{"compound": "surface of dried amorphous SiO₂, with exposed Si atoms under strain and 1.4 free OH per square nanometre", "system": "C atom (bonded to O and 2 C) of intact adsorbed acetone, surface coverage 0.69 nm⁻²", "method": "HSE06 ΔSCF on r2SCAN+rVV10 geometries", "remark": "not checked against measurements; one small patch, and a learned potential made the glass; the surface is metastable, as it has a lower form; at best metastable, as a reacted form is lower; less sure, as electrons probably drifted into a level that the hole pulls down", "core-level C 1s binding-energy shift (relative to C bonded to O and 2 C in gaseous acetone) [eV]": 1.53}